Computed values

| formula | space group | theory | result |
|---|---|---|---|
| C13H9CdN5S5 | P-1 | r²SCAN+rVV10 | elastic constant (C45) 2.4 GPa; elastic constant (C46) 0.6 GPa; elastic constant (C56) 0.0 GPa |
| RbIO3 | R3m, No. 160 | r2SCAN | elastic constant (C11) 51.9 GPa; elastic constant (C12) 17.0 GPa; elastic constant (C13) 16.5 GPa; elastic constant (C33) 37.1 GPa; elastic constant (C44) 18.3 GPa; elastic constant (C14) 0.4 GPa |
| La2IrPtZn4 | Amm2, No. 38 | r2SCAN | elastic constant (C11) 93.9 GPa; elastic constant (C12) 103 GPa; elastic constant (C13) 46.0 GPa; elastic constant (C22) 132 GPa; elastic constant (C23) 63.1 GPa; elastic constant (C33) 122 GPa |
| Sr4YSe5 | I4/m, No. 87 | r²SCAN+rVV10 | elastic constant (C11) 118 GPa; elastic constant (C12) 27.1 GPa; elastic constant (C13) 14.8 GPa; elastic constant (C33) 132 GPa; elastic constant (C44) 23.8 GPa; elastic constant (C66) 36.7 GPa |
| ordered Mg0.2Hg0.8Se | P3m1, No. 156 | r²SCAN+rVV10 | elastic constant (C11) 70.2 GPa; elastic constant (C12) 46.9 GPa; elastic constant (C13) 38.5 GPa; elastic constant (C33) 81.4 GPa; elastic constant (C44) 10.8 GPa; elastic constant (C14) 0.0 GPa |
| La5AgS8 | I-4, No. 82 | r2SCAN | elastic constant (C16) -8.5 GPa |
| Na3AgCl4 | I4/mmm, No. 139 | r2SCAN | elastic constant (C11) 60.5 GPa; elastic constant (C12) 16.4 GPa; elastic constant (C13) 18.3 GPa; elastic constant (C33) 61.6 GPa; elastic constant (C44) 12.0 GPa; elastic constant (C66) 12.1 GPa |
| CaLaNiGa | Amm2, No. 38 | r2SCAN | elastic constant (C11) 61.0 GPa; elastic constant (C12) 45.8 GPa; elastic constant (C13) 37.1 GPa; elastic constant (C22) 63.5 GPa; elastic constant (C23) 38.2 GPa; elastic constant (C33) 52.1 GPa |